First-principles data

BiCuOSe (space group P4/nmm, No. 129); DFT (PBE); formation energy -0.64 eV/atom
antifluorite Li2S (space group Fm-3m, No. 225); BEEF-vdW; formation energy -1.41 eV/atom [measured: formation enthalpy -441 kJ/mol (298 K)]
beta-UO3; vdW-DF3-opt2; formation energy -3.08 eV/atom [measured: formation enthalpy -1220 kJ/mol (β)]
monoclinic KClO3; PBE0; formation energy -0.70 eV/atom [measured: formation enthalpy -95.1 kcal/mol (single crystal, 298 K)]